Compound & Symmetry & Case & Theory & Remark & Result \\
\hline
I & I4/mmm & under 6 GPa & r2SCAN meta-GGA & - & DOS near EF (about ±0.2 eV) 0.427 states/eV per atom; average vF 13.83 10⁵ m/s \\
Ta4IrCd3 & Pmmm & - & HSE06 hybrid DFT & - & DOS near EF (about ±0.2 eV) 0.341 states/eV per atom \\
Sc4GeSe3 & Cmmm & - & MS2 & - & DOS near EF (about ±0.2 eV) 0.417 states/eV per atom \\
AmNTe & P4/nmm & - & HSE06+D3(BJ) & - & DOS near EF (about ±0.2 eV) 0.467 states/eV per atom; spin polarization near EF 29.49 %; largest atomic spin magnetic moment 5.093 Bohr magnetons \\
CGaNb2 MAX phase & - & - & DFT (PBEsol) & - & DOS near EF (about ±0.2 eV) 0.428 states/eV per atom \\
Nb7Ti & I4/mmm & - & r2SCAN meta-GGA & - & DOS near EF (about ±0.2 eV) 1.562 states/eV per atom; shear modulus (VRH average) 21.32 GPa; Young's modulus E in the Hill approximation 61.32 GPa; C11 199.0 GPa; C12 166.6 GPa; C13 131.4 GPa \\
AlCo2Nd2 & Immm & under 20 GPa & DFT (PBEsol) & doubtful: the average over energy may be far from the value at the Fermi level itself, and can even change the other way & DOS near EF (about ±0.2 eV) 2.888 states/eV per atom \\
PSiZr3 & Cmcm & - & DFT (PBEsol) & - & DOS near EF (about ±0.2 eV) 0.693 states/eV per atom; shear modulus (VRH average) 46.57 GPa; Young's modulus E in the Hill approximation 124.5 GPa; νH 0.337; polycrystalline longitudinal elastic wave velocity vl 5.728 km/s; transverse acoustic velocity vT in polycrystalline form 2.844 km/s \\
RuPdGe2Si2 & R-3m & on the lattice of RuNiGe2Si2 & HSE06 hybrid DFT & - & DOS near EF (about ±0.2 eV) 0.285 states/eV per atom \\
Au2PdY4Zn & R-3m & [11-20] axis strained uniaxially by +1% & HSE06 hybrid DFT & - & DOS near EF (about ±0.2 eV) 0.442 states/eV per atom \\
GaIn2La3 & P-3m1 & under biaxial strain of +1.6% in the (11-20) plane, other dimensions fixed & DFT (PBEsol) & - & DOS near EF (about ±0.2 eV) 0.609 states/eV per atom; strain-induced change in total energy 5.804 meV/atom; average in-plane stress (σxx + σyy)/2 (tensile > 0) 1.980 GPa \\
Cr2Nb5 & R-3m & - & DFT (PBEsol) & - & DOS near EF (about ±0.2 eV) 1.062 states/eV per atom \\
Al3Cu3Ru & R3m & - & r2SCAN meta-GGA & - & DOS near EF (about ±0.2 eV) 0.470 states/eV per atom \\
Pt3Ni & P4/mmm & +0.8% uniaxial strain along [001] & DFT (PBEsol) & - & DOS near EF (about ±0.2 eV) 1.484 states/eV per atom; average vF 3.274 10⁵ m/s; spin polarization near EF -23.06 %; largest atomic spin magnetic moment 0.804 Bohr magnetons; strain-induced change in total energy 0.395 meV/atom; uniaxial stress (+ tensile, − compressive) 1.302 GPa \\
Cd2Fe3Zn & P4/mmm & - & DFT (PBEsol) & - & DOS near EF (about ±0.2 eV) 0.563 states/eV per atom; spin polarization near EF -46.64 %; largest atomic spin magnetic moment 2.535 Bohr magnetons; MCA energy (positive for easy-axis anisotropy) 0.043 meV/atom; E_MCA/V (easy axis positive) 0.485 MJ/m³; orbital part of the moment on the most strongly magnetic element 0.071 Bohr magnetons \\
ordered NiSi0.5Ge0.5 & Fm-3m & - & rev-vdW-DF2 & - & DOS near EF (about ±0.2 eV) 0.448 states/eV per atom; average vF 6.164 10⁵ m/s \\
BaHgIn & C2/m & - & N12 & - & DOS near EF (about ±0.2 eV) 0.605 states/eV per atom \\
Co2Fe5Pd & Imm2 & - & HISS & - & DOS near EF (about ±0.2 eV) 0.282 states/eV per atom; spin polarization near EF -29.25 %; largest atomic spin magnetic moment 3.349 Bohr magnetons \\
As2Mg6Mn & P-62m & [0001] axis strained uniaxially by -0.75% & PBEsol+SOC & - & DOS near EF (about ±0.2 eV) 0.617 states/eV per atom; largest atomic spin magnetic moment 3.398 Bohr magnetons; largest absolute orbital contribution to an atom's magnetic moment 0.031 Bohr magnetons \\
Hf3Si & Pmmn & - & DFT (PBEsol) & - & DOS near EF (about ±0.2 eV) 0.601 states/eV per atom \\
ordered W0.5Mo0.5N & R-3m & - & MS2 & - & DOS near EF (about ±0.2 eV) 0.702 states/eV per atom; average vF 5.082 10⁵ m/s \\
Mo2IrCo2Pt3 & Pmm2 & - & DFT-LDA & - & DOS near EF (about ±0.2 eV) 1.157 states/eV per atom; spin polarization near EF -10.59 %; largest atomic spin magnetic moment 1.432 Bohr magnetons \\
AlAu7 & P2/m & - & BEEF-vdW & - & DOS near EF (about ±0.2 eV) 0.330 states/eV per atom \\
Pd3Sc2Si4Zn & P-4m2 & - & PBEsol+SOC & - & DOS near EF (about ±0.2 eV) 0.310 states/eV per atom \\
ordered In0.6Ga0.4P & R-3m & - & vdW-DF-cx & - & DOS near EF (about ±0.2 eV) 0.495 states/eV per atom \\
F4Gd3S2 & I4/mmm & +3% [001] uniaxial strain, lateral dimensions fixed & r2SCAN meta-GGA & doubtful: the average over energy may be far from the value at the Fermi level itself, and can even change the other way & DOS near EF (about ±0.2 eV) 1.278 states/eV per atom \\
SrCa3Cu4 & P3m1 & - & HSE06 hybrid DFT & - & DOS near EF (about ±0.2 eV) 0.436 states/eV per atom \\
NiTa7 & I4/mmm & - & DFT-LDA & - & DOS near EF (about ±0.2 eV) 0.707 states/eV per atom \\
NaCl-type NNp & - & - & DFT (PBEsol) & - & DOS near EF (about ±0.2 eV) 1.978 states/eV per atom; average vF 1.681 10⁵ m/s; spin polarization near EF 69.92 %; shear modulus (VRH average) 86.47 GPa; Young's modulus E in the Hill approximation 226.6 GPa; C11 393.2 GPa \\
AgSbSn & P3m1 & - & HSE06 hybrid DFT & - & DOS near EF (about ±0.2 eV) 0.363 states/eV per atom; average vF 9.231 10⁵ m/s \\
Sr2Zn3Al & P-6m2 & -1% biaxial strain in the (11-20) plane & r2SCAN meta-GGA & - & DOS near EF (about ±0.2 eV) 0.605 states/eV per atom \\
Ge2MoSi4Ta2 & C2 & under 6 GPa & DFT-LDA & - & DOS near EF (about ±0.2 eV) 0.316 states/eV per atom \\